DFT results

Calculations on Ca₈As₃PI₄ (space group R-3m, rhombohedral) with r²SCAN+rVV10 yield a 5p-projected electron count per I site in the occupied bands of 5.7 and a VBM-referenced center of mass of the occupied I 5p partial DOS of -3.72 eV.

Calculations on BaMgSn (space group P4/nmm, tetragonal) with r2SCAN meta-GGA yield a 5p-projected electron count per Ba site in the occupied bands of 6.0, a DOS-weighted average of E − EF over occupied Ba 5p states of -14.33 eV, a 5s-projected electron count per Sn site in the occupied bands of 1.7, a DOS-weighted average of E − EF over occupied Sn 5s states of -7.22 eV, a 5p-projected electron count per Sn site in the occupied bands of 4.4 and a DOS-weighted average of E − EF over occupied Sn 5p states of -1.80 eV.